Computed values

Compound  Symmetry  System  Functional  Remark  Result
Al2Sc  #227  unsupported (110) film with a thickness of 1.16 nm, made, 9 atomic planes, top and bottom surfaces terminated by aluminum  PBEsol on rescaled r2SCAN geometries  not checked against measurements  excess energy over the bulk crystal (0 K, surplus atoms referred to Al metal) 0.285 eV/atom; excess energy per nominal surface area (0 K, surplus atoms referred to Al metal) 1.48 J/m²
TiSi2  Cmcm  free-standing 1.14 nm thick (110) film, 20 atomic layers, both faces Si-terminated and cut 0.40 Å above the next Si layer  r²SCAN  not checked against measurements  excess energy over the bulk crystal (0 K, surplus atoms referred to diamond Si) 0.291 eV/atom; excess energy per nominal surface area (0 K, surplus atoms referred to diamond Si) 1.87 J/m²
Os2Al3  #139  unsupported (110) film with a thickness of 0.66 nm, made, thickness of 3 atomic planes  PBEsol on rescaled r2SCAN geometries  not checked against measurements  excess energy over the bulk crystal (0 K) 0.613 eV/atom; excess energy per nominal surface area (0 K) 2.37 J/m²
Au  #225  unsupported (111) film with a thickness of 5 nm, made, thickness of 21 atomic planes  RPBE on rescaled r2SCAN geometries  not checked against measurements  excess energy over the bulk crystal (0 K) 0.023 eV/atom; excess energy per nominal surface area (0 K) 0.51 J/m²
Cu2Al3  P-3m1  free-standing 0.5 nm thick (0001) film, 5 atomic layers, both faces Al-terminated and cut 0.95 Å above the next Cu layer  RPBE on rescaled r2SCAN geometries  not checked against measurements  excess energy over the bulk crystal (0 K) 0.377 eV/atom; excess energy per nominal surface area (0 K) 1.00 J/m²
TiSi  Pnma  free-standing 1.45 nm thick (010) film, 8 atomic layers  r²SCAN  not checked against measurements  excess energy over the bulk crystal (0 K) 0.256 eV/atom; excess energy per nominal surface area (0 K) 2.02 J/m²
Pd2Al3  #164  suspended 0.58 nm diameter [2-1-10]-oriented nanowire, wire stoichiometry Al4Pd3, 7 atoms in the 1D unit cell  r²SCAN  not checked against measurements  excess energy over the bulk crystal (0 K, surplus atoms referred to Pd metal) 1.121 eV/atom; excess energy per nominal surface area (0 K, surplus atoms referred to Pd metal) 1.64 J/m²
TaN  #225  unsupported (100) film with a thickness of 0.44 nm, made, thickness of 2 atomic planes  RPBE on rescaled r2SCAN geometries  not checked against measurements  excess energy over the bulk crystal (0 K) 0.219 eV/atom; excess energy per nominal surface area (0 K) 0.71 J/m²
Ni  #225  unsupported (111) film with a thickness of 2.2 nm, made, thickness of 11 atomic planes  RPBE on rescaled PBEsol geometries  not checked against measurements  excess energy over the bulk crystal (0 K) 0.104 eV/atom; excess energy per nominal surface area (0 K) 1.68 J/m²
TaSi2  #180  suspended 1.18 nm diameter [2-1-10]-oriented nanowire, wire stoichiometry Ta12Si24, 36 atoms in the 1D unit cell  r²SCAN  not checked against measurements; partly reconstructed from the ideal cut; magnetic here, unlike the bulk, perhaps spuriously  excess energy over the bulk crystal (0 K) 0.743 eV/atom; excess energy per nominal surface area (0 K) 2.42 J/m²